Simulation summary

[r²SCAN] Cu7Zn2Al [#38]: mass per unit volume = 8.32 g/cm3, signed distance to the hull of all other phases (positive above) = 1 meV atom⁻¹, cohesive energy Ec = 3.51 eV atom⁻¹, Fermi-level density of states = 0.27 per eV per atom
[r²SCAN] Mg2BeN2 [#166]: mass per unit volume = 2.30 g/cm3, signed distance to the hull of all other phases (positive above) = 102 meV atom⁻¹, cohesive energy Ec = 4.33 eV atom⁻¹
[GGA-PBEsol] SmMg3Bi [#129]: mass per unit volume = 5.71 g/cm3, Fermi-level density of states = 0.60 per eV per atom
[r²SCAN] MgHg [#221]: mass per unit volume = 9.14 g/cm3, signed distance to the hull of all other phases (positive above) = -29 meV atom⁻¹, cohesive energy Ec = 1.31 eV atom⁻¹, Fermi-level density of states = 0.31 per eV per atom
[r²SCAN] 3R-CuGaO2: mass per unit volume = 6.30 g/cm3, signed distance to the hull of all other phases (positive above) = -12 meV atom⁻¹, cohesive energy Ec = 4.61 eV atom⁻¹ [measured: density = 6.034 g/cm³ (X-ray)]
[r²SCAN] ScMgZr2Tc8 [#156]: mass per unit volume = 8.57 g/cm3, cohesive energy Ec = 5.86 eV atom⁻¹, Fermi-level density of states = 1.055 per eV per atom
[r2SCAN+U] KCuO2 [#12]: mass per unit volume = 3.81 g/cm3, signed distance to the hull of all other phases (positive above) = 56 meV atom⁻¹
[r²SCAN] Zn2GeSe4 [#121]: mass per unit volume = 5.02 g/cm3, signed distance to the hull of all other phases (positive above) = 10 meV atom⁻¹, cohesive energy Ec = 3.03 eV atom⁻¹
[r2SCAN+rVV10] 1T-PtS2: mass per unit volume = 7.68 g/cm3, signed distance to the hull of all other phases (positive above) = -98 meV atom⁻¹, cohesive energy Ec = 4.54 eV atom⁻¹ [measured: density = 7.66 g/cm³ (hexagonal, powder), cohesive energy = 4.25 eV per atom (heats of formation)]
[r²SCAN] Ni2GaAs [#26]: mass per unit volume = 8.09 g/cm3, signed distance to the hull of all other phases (positive above) = 19 meV atom⁻¹, Fermi-level density of states = 0.35 per eV per atom
[r2SCAN+U] Cu13Mg6Co3RhSb3O26 [#5]: mass per unit volume = 5.74 g/cm3, signed distance to the hull of all other phases (positive above) = 18 meV atom⁻¹
[GGA-PBEsol] GeSeS [#122]: mass per unit volume = 2.03 g/cm3, signed distance to the hull of all other phases (positive above) = 24 meV atom⁻¹ [measured: GeSeS (β): density = 3.6 g/cm³ (after shock compression)]
[GGA-PBEsol] LiMg6B2 [#187]: mass per unit volume = 1.84 g/cm3, signed distance to the hull of all other phases (positive above) = 26 meV atom⁻¹, Fermi-level density of states = 0.34 per eV per atom
[r2SCAN+rVV10] In3TaSe4 [#217]: mass per unit volume = 5.93 g/cm3, signed distance to the hull of all other phases (positive above) = 168 meV atom⁻¹, cohesive energy Ec = 3.92 eV atom⁻¹
[GGA-PBEsol] MoSi2-type ReSi2: mass per unit volume = 10.31 g/cm3, signed distance to the hull of all other phases (positive above) = 170 meV atom⁻¹, Fermi-level density of states = 0.41 per eV per atom [measured: density = 10.66 g/cm³ (tetragonal)]
[GGA-PBEsol] Ca2Ag6B [#225]: mass per unit volume = 7.45 g/cm3, Fermi-level density of states = 0.45 per eV per atom